Crystal, System, Theory, Remark, Result
monoclinic zirconium(IV) oxide, "Tc-for-Zr substitution, charge -1, spin 1, about C1 symmetry, nucleus: O with 2 Zr at 2.04 to 2.13 Å and 1 Tc at 2.10 Å, 2.1 Å from the atom with the most spin", HSE, -, isotropic hyperfine parameter a for ¹⁷O 2.23 MHz; ¹⁷O dipolar hyperfine coupling T (A∥ = a_iso + 2T) -2.27 MHz; ¹⁷O quadrupolar coupling constant C_Q -2.92 MHz; η 0.29; site spin magnetisation (Voronoi-cell integration) 0.034 electrons; atomic s spin population ρ_s (PAW sphere) -0.001 electrons
gaseous Ga(allyl)2, name: bis(allyl)gallium, G0W0@ωB97X-D3(BJ)//ωB97X-D3(BJ), not checked against measurements, "negative of the energy of occupied level 19 relative to vacuum, counted from the highest, degenerate levels grouped 25.4 eV; negative of the energy of occupied level 20 relative to vacuum, counted from the highest, degenerate levels grouped 25.5 eV"
"bare tetragonal SrTiO3(001), TiO2-ended", "ordered monolayer of the sulfonic acid C12H26O3S (R-SO3H → RSO3* + H*, R = dodecyl, H* on a surface anion), 2.2 molecules per nm², 2 per cell", rev-vdW-DF2, this kind of calculation missed its lab check; such changes were mostly too negative, "vacuum level shift ΔE_vac on coating, excluding band bending 0.49 eV"
"rearranged form of bare monoclinic HfO2(001), then modified (O replaced by 2 F: 2.8 per nm²)", "recoil ejection of HfF3 from the surface, kick along the outward normal to the group HfF3 as a whole with ligands that it shared with its neighbours, which has 4 Hf-O and 3 F-Hf bonds to the surface and whose Hf lies 1.60 Å below the highest atom, 1.06 nm² cell at 0 K, one trajectory after a recoil of 30.52 eV", r²SCAN molecular dynamics, -, m(HfF3) within the atomic spheres at t = 92.49 fs 0.00 Bohr magnetons; m(HfF3) within the atomic spheres at t = 109.76 fs 0.00 Bohr magnetons; m(HfF3) within the atomic spheres at t = 129.3 fs 0.00 Bohr magnetons; m(HfF3) within the atomic spheres at t = 148.64 fs 0.00 Bohr magnetons; m(HfF3) within the atomic spheres at t = 173.13 fs 0.00 Bohr magnetons; m(HfF3) within the atomic spheres at t = 197.13 fs 0.00 Bohr magnetons